First-principles data

Compound; Symmetry; System; lab value; Method; Remark; Result
Bi3Sb3Se4Te5; P1; neutral Se interstitial, 30-atom cell, from the pure elements; -; MS2; doubtful: it includes the strain energy of another functional's geometry; defect formation energy 0.62 eV
3R-WS2; No. 160; atomically thin sheet, 3 layers; -; LDA; -; cleavage energy 0.30 J/m²
orthorhombic tridymite (SiO2); No. 20; -; SiO2 (phase not stated): band gap 9.0 eV (indirect); HSEsol; -; theoretical bandgap energy 7.23 eV
(001) beta-tin Si surface; No. 141; 8.6 Å film; -; SCC-DFTB (tight binding); -; electronic density of states near the Fermi level (within about 0.2 eV) 0.403 states/eV per atom
MgNi4S6; R-3; (0001) surface, 16.0 Å film; -; PBEsol; -; electronic density of states near the Fermi level (within about 0.2 eV) 0.693 states/eV per atom
monoclinic SnGeSe4; No. 10; atomically thin sheet, 2 layers; -; LDA; doubtful; E_vac − E_F 5.86 eV
tetragonal Zn2TiO4; No. 95; Bi(Ti), 1 in 4; -; r²SCAN; -; ΔE_sub 8.00 eV
(110) zinc-blende AlP surface; No. 216; 11.7 Å film; -; MS2; -; conduction band minimum below the vacuum level 4.39 eV